Simulation summary

According to r2SCAN ΔSCF, a Hf atom (bonded to 6 O at 1.97 to 2.48 Å and 1 N at 2.54 Å; bonded to the added O; 2.6 Å into the monoclinic HfO2(010) from the electrode's outer plane) at interstitial O (4.1 Å into the monoclinic HfO2(010) from the electrode's outer plane) in a stack of monoclinic HfO2(010) between TiN(001) electrodes (remark: atoms' shifts narrowly missed their lab check; one small model of the interface; the stack has a lower, rebuilt form; includes a wider rearrangement of the stack; atoms move off their sites; a final state screened by an electron from the metal, up to 1 eV under the poorly screened one; the oxide's binding energies are probably too high) has an EB^F(Hf 4f, solid) − EB^V(Hf 4f, HfF₄ gas) of -8.42 eV.